At the r2SCAN level, breyite (CaSiO3) [P-1] (remark: or more) shows a highest hole effective mass in any crystal direction of 50 m_e.

At the a calculation of effective masses (r2SCAN on HSE06's structure, without spin-orbit coupling) level, Sc₂CaO₄ [Cmce, orthorhombic] (remark: or more) shows a highest hole effective mass in any crystal direction of 50 m_e.

According to a calculation of effective masses (r2SCAN on HSE06's structure, without spin-orbit coupling), Nb₄Ca₃O₁₂F₂ [R3̄m, rhombohedral] (remark: or more) has a highest hole effective mass in any crystal direction of 50 m_e.

At the a calculation of effective masses (r2SCAN on HSE06's structure, without spin-orbit coupling) level, Zn₄TeS₃ [R3m, rhombohedral] (remark: or more) shows a highest hole effective mass in any crystal direction of 50 m_e.

According to r2SCAN, MgS [F4̄3m, cubic] has a highest hole effective mass in any crystal direction of 1.58 m_e, a separation ΔE between the top valence band and the next lower band at the hole band edge of 0.00 eV, a minimum VB1–VB2 splitting over states near the VBM of 0.00 eV and an absolute VBM offset between spin channels of 0.00 eV.

At the r2SCAN level, BaCaTi2O6 [Amm2] (remark: or more) shows a highest hole effective mass in any crystal direction of 50 m_e.

At the r2SCAN level, Sn₃Cd₂O₈ [P4₃32, cubic] shows a highest hole effective mass in any crystal direction of 7.01 m_e, a separation ΔE between the top valence band and the next lower band at the hole band edge of 0.01 eV, a minimum VB1–VB2 splitting over states near the VBM of 0.00 eV and an absolute VBM offset between spin channels of 0.00 eV.

According to r2SCAN+rVV10, InBiSe [Pnma, orthorhombic] has a highest hole effective mass in any crystal direction of 0.65 m_e, a separation ΔE between the top valence band and the next lower band at the hole band edge of 0.23 eV, a minimum VB1–VB2 splitting over states near the VBM of 0.00 eV and an absolute VBM offset between spin channels of 0.00 eV.

At the a calculation of effective masses (r2SCAN on HSE06's structure, without spin-orbit coupling) level, Ba₃P₆O₆N₈ [P3̄, trigonal] (remark: or more) shows a highest hole effective mass in any crystal direction of 50 m_e.

At the r2SCAN+rVV10 level, RaIn2P2 [P63/mmc] shows a highest hole effective mass in any crystal direction of 0.47 m_e, a separation ΔE between the top valence band and the next lower band at the hole band edge of 1.21 eV, a minimum VB1–VB2 splitting over states near the VBM of 1.06 eV and an absolute VBM offset between spin channels of 0.00 eV.

According to r2SCAN, zinc-blende MgSe [F-43m] has a highest hole effective mass in any crystal direction of 1.31 m_e, a separation ΔE between the top valence band and the next lower band at the hole band edge of 0.00 eV, a minimum VB1–VB2 splitting over states near the VBM of 0.00 eV and an absolute VBM offset between spin channels of 0.00 eV.

At the a calculation of effective masses (r2SCAN on HSE06's structure, without spin-orbit coupling) level, Ta₂Ca₄O₉ [P3̄c1, trigonal] (remark: or more) shows a highest hole effective mass in any crystal direction of 50 m_e.

According to r2SCAN, FeSi-type RuGe has a highest hole effective mass in any crystal direction of 1.97 m_e, a separation ΔE between the top valence band and the next lower band at the hole band edge of 0.36 eV, a minimum VB1–VB2 splitting over states near the VBM of 0.14 eV and an absolute VBM offset between spin channels of 0.00 eV.

According to r2SCAN+rVV10, BaCl₂O₈ [Fddd, orthorhombic] (remark: or more) has a highest hole effective mass in any crystal direction of 50 m_e.

At the r2SCAN+rVV10 level, CuGa2AsTe2 [I-4m2] shows a highest hole effective mass in any crystal direction of 0.49 m_e, a separation ΔE between the top valence band and the next lower band at the hole band edge of 0.00 eV, a minimum VB1–VB2 splitting over states near the VBM of 0.00 eV and an absolute VBM offset between spin channels of 0.00 eV.

According to r2SCAN, wurtzite CdS [P6₃mc, hexagonal] has a highest hole effective mass in any crystal direction of 1.46 m_e, a separation ΔE between the top valence band and the next lower band at the hole band edge of 0.00 eV, a minimum VB1–VB2 splitting over states near the VBM of 0.00 eV and an absolute VBM offset between spin channels of 0.00 eV. Experimentally, it has a hole mass of 0.8 m_e (density-of-states).

At the r2SCAN level, AgDyTe₂ [P4̄2₁m, tetragonal] shows a highest hole effective mass in any crystal direction of 0.52 m_e, a separation ΔE between the top valence band and the next lower band at the hole band edge of 0.21 eV, a minimum VB1–VB2 splitting over states near the VBM of 0.14 eV and an absolute VBM offset between spin channels of 0.00 eV.

At the r2SCAN level, AlAsO₄ [I4̄, tetragonal] shows a highest hole effective mass in any crystal direction of 20.28 m_e, a separation ΔE between the top valence band and the next lower band at the hole band edge of 0.00 eV, a minimum VB1–VB2 splitting over states near the VBM of 0.00 eV and an absolute VBM offset between spin channels of 0.00 eV.

According to r2SCAN, MoYN₂ [P1̄, triclinic] has a highest hole effective mass in any crystal direction of 2.04 m_e, a separation ΔE between the top valence band and the next lower band at the hole band edge of 0.57 eV, a minimum VB1–VB2 splitting over states near the VBM of 0.36 eV and an absolute VBM offset between spin channels of 0.00 eV.

According to r2SCAN+rVV10, CaMg2P2 [P-3m1] has a highest hole effective mass in any crystal direction of 1.16 m_e, a separation ΔE between the top valence band and the next lower band at the hole band edge of 0.15 eV, a minimum VB1–VB2 splitting over states near the VBM of 0.08 eV and an absolute VBM offset between spin channels of 0.00 eV.

At the a calculation of effective masses (r2SCAN on HSE06's structure, without spin-orbit coupling) level, NbSiO₄ [Pmmn, orthorhombic] (remark: or more) shows a highest hole effective mass in any crystal direction of 50 m_e.

At the a calculation of effective masses (r2SCAN on HSE06's structure, without spin-orbit coupling) level, MgO [Fm3̄m, cubic] shows a highest hole effective mass in any crystal direction of 2.24 m_e, a density of states effective mass of holes m_dh of 5.03 m_e, a separation ΔE between the top valence band and the next lower band at the hole band edge of 0.00 eV, a minimum VB1–VB2 splitting over states near the VBM of 0.00 eV and an absolute VBM offset between spin channels of 0.00 eV.